First-principles data

An In-for-Sn substitution (In<sub>Sn</sub>) (site 2 of 2) in HgZn<sub>2</sub>Sn<sub>3</sub>P<sub>6</sub> (No. 115) (on 1 of 6 sublattice sites) was studied in SevenNet-0+D3(BJ) (machine-learned potential), where its energy of substitution equals 0.31 eV. A (11-20)-oriented surface of Pb<sub>2</sub>SnSe<sub>3</sub> (No. 164) (4.3 Å thick film) was studied in LDA (remark: doubtful: it includes the strain energy of another functional's geometry), where its surface energy σ equals 0.34 J m-2. Within PET-OMat-S (machine-learned potential), the (001) surface of MnSe2 (Pa-3) (11.6 Å film) (remark: not the ground state) is found to have a surface energy σ of 0.58 J m-2. Within GGA-PBEsol, Ge7Si3 (Cm) is found to have a unit-cell parameter a of 6.868 Å, a cell length b of 3.964 Å and a c-axis lattice parameter of 16.34 Å. Within MS2, a neutral H interstitial in ZrSnS4 (Imma) (24-atom cell, from the pure elements) (remark: doubtful: it includes the strain energy of another functional's geometry) is found to have a defect formation energy of 0.07 eV. Within SCAN, B<sub>4</sub>PN<sub>3</sub> (No. 215) is found to have an electron effective mass m* of 0.35 mₑ. A (0001)-oriented surface of WSn<sub>2</sub> (No. 180) (15.0 Å thick film) was studied in GGA-PBE, where its surface energy σ equals 0.79 J m-2. Within LDA, a neutral C interstitial (C<sub>i</sub>) in Al<sub>2</sub>Cu (No. 164) (27-atom simulation cell) is found to have a DOS near E<sub>F</sub> (about ±0.4 eV) of 0.284 states/eV per atom. Within LDA, a (110)-oriented surface of rock salt PbTe (9.1 Å thick film) is found to have a VBM depth below vacuum of 4.94 eV. Experimentally, PbTe (Fm-3m) has an ionisation energy of 5 eV (photoemission threshold). Within WC, a N-for-O substitution (N<sub>O</sub>) in TiO<sub>2</sub>-II (No. 60) (on 1 of 16 sublattice sites) is found to have a net spin magnetic moment per cell of 1 μ_B and a highest spin magnetic moment among all atomic sites of 0.264 μ_B. MoReS<sub>4</sub> (No. 51) was studied in GGA-PBE, where its calculated energy gap equals 0.00 eV. Within PET-OMat-S (machine-learned potential), the (11-20) surface of Ge2TeSe (R3m) (4.0 Å film) is found to have a surface energy σ of 0.17 J m-2. Within GGA-PBE, a (11-20)-oriented surface of RbKCl<sub>2</sub> (No. 166) (4.5 Å thick film) is found to have a VBM depth below vacuum of 5.73 eV. Within GGA-PBE, YNiAl (P-62m) is found to have an average volume per atom of 18.3 Å³/atom. Within optB88-vdW, Fe4Co3Pt (P4/mmm) (remark: doubtful: it includes the strain energy of another functional's geometry) is found to have an enthalpy of formation of -0.02 eV atom⁻¹. A sheet of PbSeO3 (P21/m) (3 layers) was studied in HSE06@PBE, where its calculated energy gap equals 4.06 eV. In experiments on bulk PbSeO3 (P21/m), the band gap is 3.17 eV. The (001) surface of RhSn (P213) (10.3 Å film) was studied in GGA-PBEsol, where its work function Φ equals 4.47 eV. Within MACE-MPA-0 (machine-learned potential), PtCuO<sub>2</sub> (No. 53) is found to have an enthalpy of formation of -0.62 eV atom⁻¹. Within PET-OMAD-S (machine-learned potential), TaNb2CN2 (Immm) is found to have a K<sub>0</sub> of 292 GPa. Within WC, Ta<sub>2</sub>Nb<sub>2</sub>AsP<sub>3</sub> (No. 25) is found to have a DOS near E<sub>F</sub> (about ±0.4 eV) of 0.231 states/eV per atom. Within PBE+D3, a two-dimensional (2D) nanosheet of As<sub>2</sub>Se<sub>3</sub> (No. 14) (thickness 1 layer) is found to have an enthalpy of formation of 0.02 eV atom⁻¹. Within GGA-PBEsol, a neutral missing Ga atom (v<sub>Ga</sub>) in In<sub>2</sub>GaSb<sub>3</sub> (No. 156) (24-atom supercell under +2% (0001) biaxial strain ({111} of the parent cubic lattice)) is found to have a mean radial displacement of the defect's first coordination shell (positive outward) of -0.312 Å and a largest displacement magnitude among host-lattice atoms of 0.957 Å. Within GGA-PBE, Fe<sub>2</sub>SeTe (No. 187) is found to have a DOS near E<sub>F</sub> (about ±0.2 eV) of 1.095 states/eV per atom, a spin polarisation in the vicinity of the Fermi level of -42.54 % and a highest spin magnetic moment among all atomic sites of 2.236 μ_B. Within MACE-MPA-0 (machine-learned potential), Sn<sub>4</sub>S<sub>5</sub>Se<sub>3</sub> (No. 160) is found to have a VRH shear modulus G of 22.47 GPa, a Young's modulus (Voigt–Reuss–Hill average) of 55.41 GPa, a single-crystal elastic constant C11 of 69.16 GPa, a single-crystal elastic constant C12 of 20.65 GPa, a single-crystal elastic constant C13 of 14.81 GPa and a single-crystal elastic constant C33 of 72.14 GPa.